DFT-PBEsol gives trigonal PdAuNiSn2 in P3m1, trigonal ((10-10) biaxial strain, ε_∥ = +1%, ε_⊥ = 0) a DOS near E_F (about ±0.2 eV) of 0.416 states/eV per atom, an elastic strain energy of 2.913 meV/atom and a ⟨σ_∥⟩ (tension positive) of 2.500 GPa.
DFT-PBEsol predicts that orthorhombic Ca2Ag3 in Immm, orthorhombic (cell parameters taken from Ca2Pd3) has a DOS near E_F (about ±0.2 eV) of 0.524 states/eV per atom, a free-carrier plasma energy averaged over all directions of 4.620 eV and a (ρλ)_avg over directions of 14.06 10⁻¹⁶ Ω m².
DFT (LDA) predicts that cubic TiVW2 in F-43m, cubic has a DOS near E_F (about ±0.2 eV) of 1.228 states/eV per atom and a ⟨v_F⟩ of 4.716 10⁵ m/s.
LDA (VWN) predicts that Sc4AgAl3 in I4/mmm has a DOS near E_F (about ±0.2 eV) of 0.709 states/eV per atom.
rev-vdW-DF2 gives tetragonal Y2HfC3 in I4/mmm, tetragonal a DOS near E_F (about ±0.2 eV) of 0.628 states/eV per atom.
MS2 gives orthorhombic SrScGa2 in Amm2, orthorhombic a DOS near E_F (about ±0.2 eV) of 0.611 states/eV per atom and a ⟨v_F⟩ of 3.788 10⁵ m/s.
DFT-HSE06 predicts that Cd5S2Se2Te in R3m has a DOS near E_F (about ±0.2 eV) of 0.090 states/eV per atom.
DFT-HSE06 predicts that rhombohedral Ge4C in R3m, rhombohedral ((0001) plane strained biaxially by +3%) has a DOS near E_F (about ±0.2 eV) of 0.068 states/eV per atom, an elastic strain energy of 19.89 meV/atom and a ⟨σ_∥⟩ (tension positive) of 5.461 GPa.
DFT-PBEsol gives orthorhombic TiWCoCu in Pmmm, orthorhombic (+2% [001] uniaxial strain, lateral dimensions fixed) a DOS near E_F (about ±0.2 eV) of 0.909 states/eV per atom, a ⟨v_F⟩ of 3.742 10⁵ m/s, an elastic strain energy of 4.520 meV/atom and a uniaxial stress (+ tensile, − compressive) of 5.607 GPa.
r²SCAN+D3(BJ)+SOC gives hexagonal ScZrCu2Ga2 in P-6m2, hexagonal a DOS near E_F (about ±0.2 eV) of 0.680 states/eV per atom.
DFT-r2SCAN gives Mg2PdGa3 in Pmm2 (remark: doubtful) a DOS near E_F (about ±0.2 eV) of 0.256 states/eV per atom.
DFT-PBEsol predicts that tetragonal VNi2Ag in P4/mmm, tetragonal has a DOS near E_F (about ±0.2 eV) of 0.962 states/eV per atom, a ⟨v_F⟩ of 2.948 10⁵ m/s, a G_VRH of 60.32 GPa, an E_Hill of 163.1 GPa, a C11 of 282.8 GPa and a C12 of 110.8 GPa.
DFT-HSE06 gives cubic V6InSb in Pm-3, cubic a DOS near E_F (about ±0.2 eV) of 0.815 states/eV per atom.
DFT-r2SCAN gives tetragonal Y3TiRu4 in P4/mmm, tetragonal (remark: doubtful) a DOS near E_F (about ±0.2 eV) of 0.615 states/eV per atom.
DFT-PBEsol predicts that cubic RuNiMgGa in F-43m, cubic has a DOS near E_F (about ±0.2 eV) of 0.409 states/eV per atom, a ⟨v_F⟩ of 5.431 10⁵ m/s, a G_VRH of 79.12 GPa, an E_Hill of 203.9 GPa, a C11 of 235.9 GPa and a C12 of 122.8 GPa.
DFT (LDA) predicts that rhombohedral Ti2AlN in R-3m, rhombohedral has a DOS near E_F (about ±0.2 eV) of 0.460 states/eV per atom and a ⟨v_F⟩ of 3.223 10⁵ m/s.
DFT-PBEsol predicts that B1 ScSe ((110) plane strained biaxially by -0.75%) has a DOS near E_F (about ±0.2 eV) of 0.583 states/eV per atom, a ⟨v_F⟩ of 6.725 10⁵ m/s, an elastic strain energy of 1.136 meV/atom and a ⟨σ_∥⟩ (tension positive) of -1.260 GPa.
LDA (VWN) gives NbFePtPd in I-4m2 (on the lattice of VFePtPd) a DOS near E_F (about ±0.2 eV) of 1.098 states/eV per atom, a ⟨v_F⟩ of 2.540 10⁵ m/s, a spin polarisation in the vicinity of the Fermi level of -62.91 % and a maximum site-projected spin moment of 1.898 Bohr magnetons.
r²SCAN+SOC predicts that orthorhombic NbMo4Si in Amm2, orthorhombic has a DOS near E_F (about ±0.2 eV) of 0.782 states/eV per atom.
TM gives rhombohedral GaZn2Ge in R3m, rhombohedral (cell parameters taken from GaAl2Ge) a DOS near E_F (about ±0.2 eV) of 0.402 states/eV per atom and a ⟨v_F⟩ of 10.60 10⁵ m/s.
r²SCAN+SOC gives inverse perovskite La3InO a DOS near E_F (about ±0.2 eV) of 0.588 states/eV per atom.
DFT-r2SCAN predicts that tetragonal LaCu2AsP in I4mm, tetragonal (cell parameters taken from LaRu2AsP) has a DOS near E_F (about ±0.2 eV) of 0.342 states/eV per atom, a free-carrier plasma energy averaged over all directions of 4.137 eV, an ω_p (basal plane) of 3.333 eV, a c-axis Drude plasma frequency of 5.396 eV, a (ρλ)_avg over directions of 19.32 10⁻¹⁶ Ω m² and a ρ_0λ within the basal plane of 27.44 10⁻¹⁶ Ω m².
DFT-PBEsol predicts that monoclinic In2GaAsBi2 in Cm, monoclinic (cell parameters taken from In2GaAsSb2) has a DOS near E_F (about ±0.2 eV) of 0.381 states/eV per atom.
WC gives tetragonal SrZn2GaSi in I4mm, tetragonal a DOS near E_F (about ±0.2 eV) of 0.245 states/eV per atom.
DFT-PBEsol gives tetragonal TaNiTi2 in P4/mmm, tetragonal a DOS near E_F (about ±0.2 eV) of 0.916 states/eV per atom, a ⟨v_F⟩ of 3.008 10⁵ m/s, a G_VRH of 34.68 GPa, an E_Hill of 97.10 GPa, a C11 of 243.2 GPa and a C12 of 110.3 GPa.
r²SCAN+SOC predicts that orthorhombic ScSi2 in Cmcm, orthorhombic has a DOS near E_F (about ±0.2 eV) of 0.362 states/eV per atom.
DFT-PBEsol predicts that monoclinic InAl3N2As2 in Cm, monoclinic (cell parameters taken from GaAl3N2As2) has a DOS near E_F (about ±0.2 eV) of 0.060 states/eV per atom.
DFT-HSE06 gives hexagonal Ag4Pt2GaGe in P-6m2, hexagonal (cell parameters taken from Mg4Pt2GaGe) a DOS near E_F (about ±0.2 eV) of 0.336 states/eV per atom.
DFT-HSE06 gives hexagonal VNbCSn in P-6m2, hexagonal a DOS near E_F (about ±0.2 eV) of 0.410 states/eV per atom.
DFT-r2SCAN gives monoclinic Sn4PbGeSi2 in Cm, monoclinic ((001) plane strained biaxially by +1.5%) a DOS near E_F (about ±0.2 eV) of 0.098 states/eV per atom, an elastic strain energy of 3.743 meV/atom and a ⟨σ_∥⟩ (tension positive) of 1.297 GPa.
optB88-vdW predicts that orthorhombic WRu2Ir in Cmcm, orthorhombic has a DOS near E_F (about ±0.2 eV) of 0.648 states/eV per atom.
DFT (LDA) gives cubic Sc2IrCu in Fm-3m, cubic ((110) biaxial strain, ε_∥ = +2.4%, ε_⊥ = 0) a DOS near E_F (about ±0.2 eV) of 0.642 states/eV per atom and a ⟨v_F⟩ of 4.629 10⁵ m/s.